Q: What does PET-OMAD-S (machine-learned potential) give for the (0001) surface of Au6GeBi2 in P-3m1 (5.8 Å film)?
A: The γ_surf is 0.74 J/m².

Q: What does DFT-r2SCAN give for the (101) surface of Ga2 Ti1 Zr2 in P4/mbm (11.6 Å film)?
A: The γ_surf is 2.10 J/m².

Q: What does r²SCAN+SOC give for the (001) surface of Hf5 Ru6 Ta1 in Immm (20.3 Å film) (remark: doubtful: it includes the strain energy of another functional's geometry)?
A: The γ_surf is 2.26 J/m².

Task: estimate the DFT-PBEsol result for the (100) surface of Ca2 Cr1 N3 in P-1 (9.4 Å film).
Answer: γ_surf 1.12 J/m²

Q: What does DFT-HSE06 give for the (11-20) surface of Au1 Ba2 N1 in R-3m (18.0 Å film)?
A: The γ_surf is 0.39 J/m².

Task: estimate the r²SCAN+D4+SOC result for the (100) surface of Hg4 Mg1 S1 Te4 in Imm2 (9.1 Å film) (remark: doubtful: it includes the strain energy of another functional's geometry).
Answer: γ_surf 0.29 J/m²

Q: What does DFT-PBEsol give for the (11-20) surface of Se1 Te1 Tl1 Y1 in P-6m2 (6.3 Å film)?
A: The γ_surf is 0.59 J/m².

Task: estimate the PET-OMat-S (machine-learned potential) result for the (110) surface of TiRu2Pt2Al3 in P4mm (8.7 Å film).
Answer: γ_surf 1.62 J/m²

Q: What does rSCAN give for the (11-20) surface of Ga1 N2 Y1 in P3m1 (3.5 Å film) (remark: doubtful: it includes the strain energy of another functional's geometry)?
A: The γ_surf is 0.93 J/m².

Q: What does DFT-HSE06 give for the (010) surface of Cu7 Pt5 in C2/m (4.0 Å film) (remark: doubtful: it includes the strain energy of another functional's geometry)?
A: The γ_surf is 1.63 J/m².

Task: estimate the DFT-r2SCAN result for the (100) surface of Cd2 Se1 Te1 in Pmn21 (8.9 Å film).
Answer: γ_surf 0.29 J/m²

Q: What does MEAM (force field) give for the (100) surface of Co1 Pd5 in Cmmm (3.8 Å film)?
A: The γ_surf is 1.81 J/m².

Task: estimate the DFT-HSE06 result for the (11-20) surface of Ag1 Al2 Au2 Sr1 in P-3m1 (8.8 Å film) (remark: doubtful: it includes the strain energy of another functional's geometry).
Answer: γ_surf 0.95 J/m²

Task: estimate the N12 result for the (101) surface of Au1 Pt1 Sn4 in P4/mmm (3.8 Å film) (remark: doubtful: it includes the strain energy of another functional's geometry).
Answer: γ_surf 0.47 J/m²

Q: What does DFT-r2SCAN give for the (010) surface of Al1 N2 Y1 in Pna21 (7.0 Å film)?
A: The γ_surf is 1.55 J/m².

Task: estimate the DFT-r2SCAN result for the (010) surface of Li2 O3 Ta1 in C2/m (4.4 Å film).
Answer: γ_surf 2.09 J/m²